Computed values

At the LAK level, WVO4 [Cmmm] shows a magnetic moment of 0.37 μB/atom.

At the GFN1-xTB (tight binding) level, GeSi5N8 [Pm] (+0.75% biaxial strain in the (001) plane) shows a volume of 11.7 Å³/atom.

According to PET-OMat-S (machine-learned potential), ordered Sn0.8Ge0.2Se0.2Te0.8 [R3m, No. 160] (under an applied pressure of 4.5 GPa) has a volume of 28.0 Å³/atom.

According to PBE+D3(BJ), alpha-magnesium chloride has a lattice constant a of 3.617 Å, a lattice constant c of 17.57 Å, a density of 2.382 g/cm³, a mean distance to the nearest neighbour of 2.501 Å, a shortest distance from Mg to its first shell of neighbours of 2.501 Å and a longest distance from Mg to its first shell of neighbours of 2.501 Å. Experiment gives it a = 3.632, c = 17.795 Å (chloromagnesite, 298 K, X-ray diffraction) and a density of 2.333 g/cm³ (chloromagnesite, X-ray).

According to PET-OMAD-S (machine-learned potential), ordered W0.8Mo0.2 [R-3m, No. 166] has a lowest optical phonon at the zone centre (negative if imaginary) of 154.8 cm⁻¹.

According to PBEsol, Hf2ZrO6 [P-3m1] has a volume of 10.7 Å³/atom.

According to LDA, Hg8S3Se3Te2 [P3m1] has a formation energy of -0.18 eV/atom.

According to PBEsol, VNiSi [F-43m, No. 216] (shear strain of +3.38% between the [001] and [110] directions) has a magnetic moment of 0.29 μB/atom.

According to PBEsol, La3Tl [Pm-3m, No. 221] (+2.4% (001) biaxial strain, out-of-plane dimension fixed) has a density of states within about 0.2 eV of the Fermi level of 1.388 states/eV per atom, a mean Fermi velocity of 2.759 10⁵ m/s, an energy relative to the unstrained cell of 9.815 meV/atom and a mean in-plane stress, positive in tension of 2.072 GPa.

According to PBEsol, InGaAlSb3 [Imm2] (+3% shear strain between [010] and [100]) has a mean distance to the nearest neighbour of 2.692 Å, a shortest distance from Ga to its first shell of neighbours of 2.666 Å and a longest distance from Ga to its first shell of neighbours of 2.675 Å.

At the LDA level, rubidium fluoride [Fm-3m, No. 225] (uniaxial strain ∥ [110]: +2%, transverse dimensions constant) shows a mean distance to the nearest neighbour of 2.734 Å, a shortest distance from F to its first shell of neighbours of 2.734 Å and a longest distance from F to its first shell of neighbours of 2.761 Å.

At the PBEsol level, ordered BaSnSe1.5Te1.5 [Cm, No. 8] shows a density of states within about 0.2 eV of the Fermi level of 0.177 states/eV per atom.